Calculated properties

formula & symmetry & system & method & remark & result & measured \\
\hline
δ3-MoN & - & - & PBE & doubtful: it includes the strain energy of another functional's geometry & heat of formation -0.64 eV/atom & MoN (phase not stated): formation enthalpy = -70 kJ/mol \\
Ni3Sb & P63/mmc & - & PBEsol & - & heat of formation -0.18 eV/atom & Ni3Sb (δ, Pmmn): formation enthalpy = -75.3 kJ/mol \\
TiO2 & Fm-3m & on the lattice of ZrO2 & PBEsol & - & conduction-band effective mass 0.87 m0 & unstrained TiO2 (anatase, I41/amd): electron mass = 1 m_e (smallest effective mass, slightly oxygen-deficient) \\
Mo2 S6 W1 & - & 2D slab, +1.2% biaxial strain in its plane & RPBE+SOC & - & reciprocal of the direction-averaged inverse hole effective mass 0.778 m0 & - \\
SnWO5 & Pmc21 & - & PBEsol & doubtful & reciprocal of the direction-averaged inverse hole effective mass 3.574 m0 & - \\
α-CsCl & Pm$\bar{3}$m, #221 & +1.5% biaxial strain in the (001) plane & revPBE & - & calculated VBM–CBM gap 4.98 eV & unstrained CsCl (Pm-3m): band gap = 8.1 eV \\
Se1 Te1 Zn2 & R3m, #160 & - & PBEsol+D3(BJ) & without LO-TO splitting & highest phonon wavenumber at q = 0 (without LO–TO splitting) 227 cm^-1 & - \\
Mo3SSe5 & - & sheet & HSE06@PBE & doubtful & electron affinity 3.40 eV & - \\
Cl1 I1 Tl2 & Amm2, #38 & -4.5% uniaxial strain along [100], other dimensions held & LDA & - & reciprocal of the direction-averaged inverse hole effective mass 0.300 m0; strain energy per atom 7.935 meV atom⁻¹; uniaxial stress (tension positive) -1.876 GPa & - \\
Ge1 N4 Si2 & P2$_{1}$/m, #11 & +3% biaxial strain in the (001) plane, other dimensions held & HSE06@PBE & - & calculated VBM–CBM gap 4.53 eV & - \\
MgLaScO4 & I4mm & - & SevenNet-0 (machine-learned potential) & without LO-TO splitting & highest phonon wavenumber at q = 0 (without LO–TO splitting) 771 cm^-1 & - \\
Ga1 O3 Sc1 & R$\bar{3}$, #148 & R-3 order with 25% unlike pairs & MACE-MPA-0 (machine-learned potential) & - & mean atomic volume 11.0 Å³ per atom & - \\
Ca1 Mo1 O8 Sr1 W1 & I$\bar{4}$, #82 & +3% biaxial strain in the (001) plane & PBE & - & a 5.565 Å; unit-cell parameter c 11.55 Å; density 4.971 g/cm^3; mean distance to the closest neighbouring atom 1.921 Å; shortest Sr nearest-neighbour distance 2.559 Å; maximum distance from Sr to its first-shell neighbors 2.721 Å & - \\
As2 B2 Ga1 Sb1 & P3m1, #156 & - & PET-OMAD-S (machine-learned potential) & - & heat of formation 0.15 eV/atom & - \\
α-Ta$_{5}$Si$_{3}$ & I4/mcm, #140 & -1% biaxial strain in the (001) plane & SevenNet-l3i5 (machine-learned potential) & - & strain energy per atom 2.909 meV atom⁻¹; average in-plane stress (tensile positive) -2.937 GPa & - \\
Al1 Ga1 N6 Sc4 & C2/m, #12 & +0.8% biaxial strain in the (001) plane & PBEsol & without LO-TO splitting & highest phonon wavenumber at q = 0 (without LO–TO splitting) 650 cm^-1 & - \\
Hf2PtCu & P4/mmm & - & LDA & doubtful: it includes the strain energy of another functional's geometry & heat of formation -0.54 eV/atom & - \\
ZrSnS3Se & P3m1 & -0.75% biaxial strain in the (0001) plane & r2SCAN+D3(BJ) & - & mean atomic volume 23.4 Å³ per atom & - \\
Ta3VO10 & Pm & - & vdW-DF-C09 & - & mean atomic volume 13.4 Å³ per atom & - \\
In2 S1 Te1 & Ima2, #46 & - & MACE-MPA-0 (machine-learned potential) & doubtful: it relaxed to a cell whose proportions differ from the given one's by over 8% & heat of formation -0.36 eV/atom & - \\
Li3Bi & P63/mmc & - & PBEsol & doubtful: the average over energy may be far from the value at the Fermi level itself, and can even change the other way & density of states within about 0.2 eV of the Fermi energy 0.163 states/eV per atom & - \\
NaLiSO4 & P63 & - & MACE-MPA-0 (machine-learned potential) & - & lowest zone-centre optic mode frequency (negative when imaginary) -93.52 cm^-1 & - \\
Cr2 Fe1 S4 & Fd$\bar{3}$m, #227 & +2.4% uniaxial strain along [110] & LDA & - & magnetization M 0.29 Bohr magnetons per atom & unstrained Cr2 Fe1 S4 (spinel, Fd-3m): saturation moment per atom = 0.214 μB \\
Al1 Ga1 In2 O6 & P$\bar{6}$m2, #187 & +1.2% biaxial strain in the (0001) plane & PBEsol & - & static dielectric constant 11.8 & - \\